Computed values

Ba₂Pd₃ZnSb₄ (P4̄m2) by r²SCAN+rVV10 → worst-axis ρ_0λ 55.1 ×10⁻¹⁶ Ω m²
WNi₅Ir₆ (Immm) by r²SCAN → worst-axis ρ_0λ 11.7 ×10⁻¹⁶ Ω m², transport spin polarization P_t -7 %